Q: What does r2SCAN give for TiAuZn [P-62m]?
A: The magnetization is 0.053 T and the Fermi-level spin polarization is 4 %.

Q: What does r2SCAN+rVV10 give for Ba2CaRh [Immm]?
A: The magnetization is 0.018 T and the Fermi-level spin polarization is 10 %.